alpha-Al2O3 (R-3c), C on O's site next to Si on Al's site, charge -3, atom: Al with 5 O at 1.77 to 2.22 Å and 1 C at 1.89 Å, 1.9 Å from the defect by PBEsol ΔSCF on r2SCAN geometries (remark: such values missed their lab check, which had only other elements) -> Al 2p core-level binding energy shift from the defect-free crystal -2.44 eV